chromium oxyhydroxide in Pnma by r²SCAN+rVV10 => theoretical density 4.41 g/cm³, energy relative to the most stable decomposition products -10 meV per atom, E_coh 4.92 eV/atom [observed: density 4.47 g/cm³ (bracewellite, single crystal)]
HgCl2 in Pnma by r²SCAN+rVV10 => theoretical density 5.70 g/cm³, energy relative to the most stable decomposition products -100 meV per atom, E_coh 1.97 eV/atom [observed: density 5.42 g/cm³ (specific gravity), cohesive energy 125.8 kcal/mol (298 K)]
CsFeSnSe3 in Fmmm by r²SCAN+rVV10 => theoretical density 4.95 g/cm³, energy relative to the most stable decomposition products 49 meV per atom, E_coh 3.64 eV/atom
Li2BaSi6O14 in P2 by r2SCAN => theoretical density 2.87 g/cm³, E_coh 6.10 eV/atom
Mg2SiS4 in Pnma by r2SCAN => theoretical density 2.03 g/cm³, energy relative to the most stable decomposition products 105 meV per atom, E_coh 4.07 eV/atom
ThNi2H2 in P6/mmm by r2SCAN => theoretical density 10.34 g/cm³, energy relative to the most stable decomposition products 78 meV per atom, E_coh 4.37 eV/atom, D(E_F) 0.46 per eV per atom
LaBi2O4Cl in C2/c by PBE => theoretical density 6.88 g/cm³, energy relative to the most stable decomposition products 14 meV per atom, E_coh 4.87 eV/atom
SrIr2P2 in P3_221 by r2SCAN => theoretical density 9.54 g/cm³, E_coh 5.60 eV/atom
KMg4Bi3 in Cmcm by r²SCAN+rVV10 => theoretical density 5.06 g/cm³, E_coh 2.43 eV/atom
antimony selenoiodide in P3m1 by r²SCAN+rVV10 => theoretical density 5.53 g/cm³, energy relative to the most stable decomposition products 47 meV per atom, E_coh 2.64 eV/atom [observed: SbSeI (Pnma): density 5.88 g/cm³ (298 K, X-ray)]
BaPoO3 in R-3c by r2SCAN => theoretical density 7.70 g/cm³, energy relative to the most stable decomposition products -28 meV per atom, E_coh 4.47 eV/atom
Cs4Fe3I5O24 in P2 by r²SCAN+U => theoretical density 5.31 g/cm³, energy relative to the most stable decomposition products 49 meV per atom